Simulation summary

Al1 Rh1 (Pm-3m, No. 221), free-standing (110) slab, 1.05 nm thick,, 5 monolayers, 300 K, transport along [001], projected onto atomic spheres by DFT (r2SCAN) => ballistic conductance projected onto layer 1 from the top (Al + Rh), normalized to the total 27.8 %, ballistic conductance projected onto layer 2 from the top (Al + Rh), normalized to the total 15.4 %, ballistic conductance projected onto layer 3 from the top (Al + Rh), normalized to the total 13.5 %
Cu (Fm-3m), free-standing 2.27 nm thick (111) film, 11 atomic layers, 300 K, current along [10-1], by projection on atomic spheres by DFT (r2SCAN) => layer-resolved ballistic conductance fraction (layer 1 from the top) 9.5 %, layer-resolved ballistic conductance fraction (layer 2 from the top) 8.8 %, layer-resolved ballistic conductance fraction (layer 3 from the top) 9.1 %, layer-resolved ballistic conductance fraction (layer 4 from the top) 9.0 %, layer-resolved ballistic conductance fraction (layer 5 from the top) 9.1 %, layer-resolved ballistic conductance fraction (layer 6 from the top) 9.1 %
As1 Nb1 (I41md, No. 109), suspended 0.8 nm diameter [110]-oriented nanowire, 14 atoms per unit cell, composition Nb7As7, T = 300 K, transport along the wire axis, projected onto atomic spheres by DFT (r2SCAN) (remark: partly reconstructed from the ideal cut; another spin state competes) => proportion of the total ballistic conductance G_bal on atoms with reduced coordination 92.0 %
Al1 Ru1 (Pm-3m, No. 221), free-standing (110) slab, 1.9 nm thick,, 9 layers of atoms, upper face decorated with ordered oxygen adatoms (7.9 nm⁻²), J ∥ [001], T = 300 K, decomposed by projected weight in spheres around the atoms by DFT (r2SCAN) (remark: magnetic here, unlike the bulk, perhaps spuriously; functionals differ widely on its moments) => ballistic conductance projected onto layer 6 from the top (Al + Ru), normalized to the total 11.5 %, ballistic conductance projected onto layer 7 from the top (Al + Ru), normalized to the total 10.8 %, ballistic conductance projected onto layer 8 from the top (Al + Ru), normalized to the total 11.1 %, ballistic conductance projected onto layer 9 from the top (Al + Ru), normalized to the total 11.8 %
Mo1 Si2 (I4/mmm, No. 139), free-standing (001) slab, 1.17 nm thick,, 9 atomic layers, Si termination top and bottom, bulk-truncated d_12(Si–Mo) = 1.29 Å, ordered O adatoms (9.7 nm⁻²) on the top face only, 300 K, I ∥ [010], site-projected within atomic spheres by DFT (r2SCAN) (remark: partly reconstructed from the ideal cut) => relative contribution of adsorbed oxygen to the ballistic conductance 3.2 %, fraction of the ballistic conductance carried by layer 1 from the top (Si) 1.4 %, fraction of the ballistic conductance carried by layer 2 from the top (Mo) 31.6 %, fraction of the ballistic conductance carried by layer 3 from the top (Si) 1.1 %, fraction of the ballistic conductance carried by layer 4 from the top (Si) 1.3 %, fraction of the ballistic conductance carried by layer 5 from the top (Mo) 22.2 %
Rh (Fm-3m, No. 225), free-standing (111) slab, 1.1 nm thick,, 5 monolayers, 300 K, transport along [10-1], projected onto atomic spheres by DFT (r2SCAN) (remark: magnetic here, unlike the bulk, perhaps spuriously; functionals differ widely on its moments) => layer-resolved ballistic conductance fraction (layer 1 from the top) 21.5 %, layer-resolved ballistic conductance fraction (layer 2 from the top) 19.8 %, layer-resolved ballistic conductance fraction (layer 3 from the top) 17.3 %
Rh1 Si1 (Pnma, No. 62), suspended 0.75 nm diameter [010]-oriented nanowire, 10 atoms per unit cell, composition Rh5Si5, T = 300 K, transport along the wire axis, projected onto atomic spheres by DFT (r2SCAN) (remark: magnetic here, unlike the bulk, perhaps spuriously; functionals differ widely on its moments; its moments gain little, and may vanish with more k-points) => proportion of the total ballistic conductance G_bal on atoms with reduced coordination 85.0 %
Si2 Ti1 (Fddd, No. 70), suspended 1 nm diameter [001]-oriented nanowire, a < b < c setting, 48 atoms per repeat unit (Ti16Si32), T = 300 K, transport along the wire axis, projected onto atomic spheres by DFT (r2SCAN) (remark: partly reconstructed from the ideal cut; magnetic here, unlike the bulk, perhaps spuriously; functionals differ widely on its moments; the k-mesh may miscount a channel) => proportion of the total ballistic conductance G_bal on atoms with reduced coordination 81.0 %
As1 Ta1 (I41md, No. 109), suspended 1.28 nm diameter [110]-oriented nanowire, 36 atoms per unit cell, composition Ta18As18, T = 300 K, transport along the wire axis, projected onto atomic spheres by DFT (r2SCAN) (remark: partly reconstructed from the ideal cut; the k-mesh may miscount a channel) => proportion of the total ballistic conductance G_bal on atoms with reduced coordination 65.0 %
Ir (Fm-3m, No. 225), free-standing (111) slab, 3.11 nm thick,, 14 layers of atoms, upper face decorated with ordered oxygen adatoms (7.8 nm⁻²), J ∥ [10-1], T = 300 K, decomposed by projected weight in spheres around the atoms by DFT (r2SCAN) => layer-resolved ballistic conductance fraction (layer 6 from the top) 7.1 %, layer-resolved ballistic conductance fraction (layer 7 from the top) 6.9 %, layer-resolved ballistic conductance fraction (layer 8 from the top) 7.1 %, layer-resolved ballistic conductance fraction (layer 9 from the top) 7.1 %, layer-resolved ballistic conductance fraction (layer 10 from the top) 6.9 %, layer-resolved ballistic conductance fraction (layer 11 from the top) 7.0 %
CoAl (Pm-3m), free-standing 1.27 nm diameter [100] nanowire, 32 atoms per repeat, as Al16Co16, 300 K, current along the wire, by projection on atomic spheres by DFT-PBEsol => proportion of the total ballistic conductance G_bal on atoms with reduced coordination 75.0 %
Al1 Ni1 (Pm-3m, No. 221), free-standing (110) slab, 1.82 nm thick,, 9 layers of atoms, upper face decorated with ordered nitrogen adatoms (8.6 nm⁻²), J ∥ [001], T = 300 K, decomposed by projected weight in spheres around the atoms by DFT (r2SCAN) (remark: the adsorbed layer is unstable against desorbing as molecules) => relative contribution of adsorbed nitrogen to the ballistic conductance 4.0 %, ballistic conductance projected onto layer 1 from the top (Al + Ni), normalized to the total 11.2 %, ballistic conductance projected onto layer 2 from the top (Al + Ni), normalized to the total 9.4 %, ballistic conductance projected onto layer 3 from the top (Al + Ni), normalized to the total 9.2 %, ballistic conductance projected onto layer 4 from the top (Al + Ni), normalized to the total 10.0 %, ballistic conductance projected onto layer 5 from the top (Al + Ni), normalized to the total 10.1 %